Computed values

Within HSE06 ΔSCF on r²SCAN geometries, the O self-interstitial (O_i) in tetragonal rutile tin(IV) oxide (charge 0, atom: Sn with 7 O at 2.01 to 2.20 Å, 2.2 Å from the defect) (remark: such values missed their lab check, which had only other elements) is found to have a Sn 3d binding energy shift with respect to the pristine bulk of 0.21 eV. A pair made of a Mg dopant on a Zn site and a Sn dopant on an In site (Mg_Zn–Sn_In) in indium gallium zinc oxide (space group P2/m) (Ga and Zn ordered in rows, charge +1, on the In site with 6 O at 2.17 to 2.23 Å, atom: Sn with 6 O at 2.08 to 2.13 Å, part of the defect) was studied in r²SCAN ΔSCF (remark: such values missed their lab check, which had only other elements), where its Sn 3d binding energy minus that of tin substituting for gallium in charge state +1 equals -0.28 eV, its initial-state contribution to the Sn 3d core-level shift relative to substitutional Sn on the Ga site in charge state +1 equals -0.26 eV and its final-state screening term in ΔE_B(Sn 3d) relative to Sn_Ga(q = +1) equals -0.02 eV. Sn on Si's site next to interstitial F in diamond cubic Si (space group Fd-3m) (charge -1, atom: Sn with 4 Si at 2.55 to 2.61 Å, part of the defect) was studied in HSE06 ΔSCF on r²SCAN geometries (remark: such values missed their lab check, which had only other elements; one k-point can split like atoms by about 0.3 eV), where its Sn 3d binding energy minus that of tin substituting for silicon in charge state 0 equals -0.62 eV. Within PBEsol ΔSCF on r²SCAN geometries, a pair made of a Sn dopant on a Ge site and a F interstitial (Sn_Ge–F_i) in zinc blende Si0.5Ge0.5 (an ordered alloy, charge -1, atom: Sn with 4 Si at 2.55 to 2.63 Å, part of the defect) (remark: such values missed their lab check, which had only other elements; the reference defect: metastable, as the same atoms form a lower defect; one k-point can split like atoms by about 0.3 eV) is found to have a Sn 3d binding energy minus that of tin substituting for germanium in charge state 0 of -0.53 eV. As on Si's site next to Sn on Si's site in α-quartz SiO2 (space group P3221) (charge +1, atom: Sn with 4 O at 1.89 to 2.00 Å, part of the defect) was studied in PBEsol ΔSCF on r²SCAN geometries (remark: such values missed their lab check, which had only other elements), where its Sn 3d binding energy minus that of tin substituting for silicon in charge state 0 equals 1.11 eV. A pair made of a Sn vacancy and a H interstitial (V_Sn–H_i) in α-tin(II) oxide (charge -1, atom: Sn with 4 O at 2.12 to 2.34 Å, 3.5 Å from the defect) was studied in PBEsol ΔSCF on r²SCAN geometries (remark: such values missed their lab check, which had only other elements), where its Sn 3d binding energy shift with respect to the pristine bulk equals -0.40 eV. A Sn dopant on an Y site (Sn_Y) in cubic yttrium(III) oxide (space group Ia-3) (charge -1, on the Y site with 6 O at 2.28 Å, atom: Sn with 6 O at 2.37 to 2.55 Å, part of the defect) was studied in HSE06 ΔSCF on r²SCAN geometries (remark: such values missed their lab check, which had only other elements), where its Sn 3d binding energy minus that of tin substituting for yttrium in charge state +1 equals -1.43 eV. Sn on Hf's site next to interstitial N in monoclinic HfO2 (space group P21/c) (charge -3, on the O site with 3 Hf at 2.04 to 2.14 Å, atom: Sn with 6 O at 2.04 to 2.32 Å and 1 N at 2.14 Å, part of the defect) was studied in r²SCAN ΔSCF (remark: such values missed their lab check, which had only other elements), where its Sn 3d binding energy minus that of tin substituting for hafnium in charge state 0 equals -0.87 eV, its initial-state contribution to the Sn 3d core-level shift relative to substitutional Sn on the Hf site in charge state 0 equals -0.71 eV and its final-state screening term in ΔE_B(Sn 3d) relative to Sn_Hf(q = 0) equals -0.16 eV. A pair made of Sn on a lattice site and a H interstitial (Sn_Ge–H_i) in germanium (at the measured lattice, charge -1, atom: Sn with 4 Ge at 2.61 to 2.81 Å, part of the defect) was studied in PBEsol ΔSCF on r²SCAN geometries (remark: such values missed their lab check, which had only other elements; one k-point can split like atoms by about 0.3 eV), where its Sn 3d binding energy minus that of tin substituting for germanium in charge state 0 equals -0.61 eV. A Sn atom (bonded to 4 O at 2.07 to 2.15 Å and 1 Al at 2.66 Å; 2.0 Å into the SnO from the interface) in a stack of amorphous Al2O3 on SnO(001) was studied in HSE06 ΔSCF on HSE06+D3(BJ) geometries (remark: atoms' shifts narrowly missed their lab check; one small model of the interface), where its E_B − ⟨E_B⟩ for Sn 3d (average taken inside the SnO) equals 0.59 eV. Within HSE06 ΔSCF on r²SCAN geometries, a pair made of a S dopant on an O site and a Sn dopant on a Zn site (S_O–Sn_Zn) in zinc monoxide (charge +2, atom: Sn with 4 O at 2.00 to 2.15 Å and 1 S at 2.41 Å, part of the defect) (remark: such values missed their lab check, which had only other elements) is found to have a Sn 3d binding energy minus that of tin substituting for zinc in charge state +2 of -0.60 eV. A Sn dopant on a La site (Sn_La) in A-lanthanum(III) oxide (charge -1, atom: Sn with 4 O at 2.19 to 2.30 Å, part of the defect) was studied in HSE06 ΔSCF on r²SCAN geometries (remark: such values missed their lab check, which had only other elements), where its Sn 3d binding energy minus that of tin substituting for lanthanum in charge state +1 equals -0.82 eV.